Simulation summary

Formula	Space group	Case	Method	Remark	Result	experimental value
Fe5Si3	I4/mcm	As_Si (next to 8 Fe and 2 Si), sublattice concentration 1/12	r2SCAN meta-GGA	-	DOS near E_F (about ±0.4 eV) 0.527 states/eV per atom; spin polarization near E_F -51.93 %; total magnetization of the cell 38.3 μB; largest local magnetic moment (spin contribution) 2.200 μB	-
orthorhombic Cu2MnGeSe4	-	F_i (q = 0), 32-site supercell	DFT (PBEsol)	doubtful: the moment doesn't fit the electron count, so bands are partly filled on this k-mesh	DOS near E_F (about ±0.4 eV) 0.209 states/eV per atom; spin polarization near E_F 8.12 %; total magnetization of the cell 18.86 μB; largest local magnetic moment (spin contribution) 4.077 μB	-
TaMo8	I4/mmm	-	r2SCAN meta-GGA	-	DOS near E_F (about ±0.4 eV) 0.506 states/eV per atom	-
LuAuSi	P-6m2	-	r²SCAN+SOC	doubtful	DOS near E_F (about ±0.4 eV) 0.251 states/eV per atom	-
Y4AlS3	Cmmm	Cd_Al, sublattice concentration 1/4	HSE06 hybrid DFT	-	DOS near E_F (about ±0.4 eV) 0.304 states/eV per atom	-
ZrMoSi	Pnma	Au_Mo, 25% Au-doped	DFT-LDA	-	DOS near E_F (about ±0.4 eV) 0.560 states/eV per atom	-
MnN (manganese mononitride)	I4/mmm	-	HSE06 hybrid DFT	-	DOS near E_F (about ±0.4 eV) 0.202 states/eV per atom; largest local magnetic moment (spin contribution) 3.710 μB	MnN (θ, tetragonally distorted rocksalt, I4/mmm): ordered moment = 3.3 μB (for Mn, 298 K, neutron powder diffraction)
Ti2Pt3S5Se5	P3m1	neutral S vacancy (site 3 of 5), 45-atom cell	GFN1-xTB (tight binding)	-	DOS near E_F (about ±0.4 eV) 0.931 states/eV per atom	-
Nb3Te4	P63/m	S substituting for Te (6-fold site), 1 in 16	AM05	-	DOS near E_F (about ±0.4 eV) 0.447 states/eV per atom	-
Y3AuAl3Ge2	P31m	Hf_Y, sublattice concentration 1/9	r²SCAN+D3(BJ)-ATM	-	DOS near E_F (about ±0.4 eV) 0.421 states/eV per atom	-
Pd3In	Pm-3m	-	DFT (PBEsol)	-	DOS near E_F (about ±0.4 eV) 0.777 states/eV per atom; Voigt–Reuss–Hill shear modulus 46.97 GPa; VRH Young's modulus 129.2 GPa; single-crystal elastic constant C11 203.0 GPa; single-crystal elastic constant C12 158.0 GPa; single-crystal elastic constant C44 76.48 GPa	-
La2PdCu3Ge4	P-4m2	V_Ge (q = 0) (site 2 of 3), 30-site supercell	DFT (PBEsol)	-	DOS near E_F (about ±0.4 eV) 0.469 states/eV per atom	-
HfTiN2	P63/mmc	neutral Ti vacancy, 32-atom cell	r2SCAN meta-GGA	-	DOS near E_F (about ±0.4 eV) 0.200 states/eV per atom	-
Ta2PdS6	C2/m	Zr_Ta, sublattice concentration 1/6	HSE06+D3(BJ)	-	DOS near E_F (about ±0.4 eV) 0.137 states/eV per atom	-
Ca2CuO3 (dicalcium cuprate)	Immm	-	DFT-LDA	-	DOS near E_F (about ±0.4 eV) 0.131 states/eV per atom	-
Ti5Pt3	P-4m2	-	HSE06 hybrid DFT	-	DOS near E_F (about ±0.4 eV) 0.501 states/eV per atom	-
ZrNb2N3	R32	-	AM05	-	DOS near E_F (about ±0.4 eV) 0.338 states/eV per atom	-
Sr2TiCrO6	Fm-3m	-	r2SCAN meta-GGA	-	DOS near E_F (about ±0.4 eV) 0.293 states/eV per atom; spin polarization near E_F 99.79 %; largest local magnetic moment (spin contribution) 2.007 μB	-
Al4Hf2ZrC6	R-3m	H_i (q = 0), 52-site supercell	SG4	-	DOS near E_F (about ±0.4 eV) 0.103 states/eV per atom	-
monoclinic Nb6C5	C2/m	Ta_Nb (site 1 of 2), sublattice concentration 1/18	r2SCAN meta-GGA	-	DOS near E_F (about ±0.4 eV) 0.336 states/eV per atom	-
SrZn3Sb3	R-3	Zn_Sb (q = 0), 28-site supercell	optB88-vdW	-	DOS near E_F (about ±0.4 eV) 0.261 states/eV per atom	-
Ba2ZrTaO6	Fm-3m	-	DFT (PBEsol)	-	DOS near E_F (about ±0.4 eV) 0.192 states/eV per atom; Voigt–Reuss–Hill shear modulus 93.44 GPa; VRH Young's modulus 238.6 GPa; ΔE_mix vs. Pm-3m BaTaO3 and Pm-3m BaZrO3 -5.812 meV/atom; Poisson's ratio (Voigt–Reuss–Hill average) 0.277; polycrystalline longitudinal sound velocity 6.314 km/s	-
LaCo2	Fd-3m	Al_Co, sublattice concentration 1/16	HSE06 hybrid DFT	doubtful: the cells may be in different spin or electronic states, so their differences needn't come from the stated change	DOS near E_F (about ±0.4 eV) 0.518 states/eV per atom; spin polarization near E_F -15.13 %; total magnetization of the cell 20.61 μB; largest local magnetic moment (spin contribution) 2.051 μB	-
PtPdSn4	P4/mmm	Ag substituting for Pt, 1 in 4	HSEsol	-	DOS near E_F (about ±0.4 eV) 0.308 states/eV per atom	-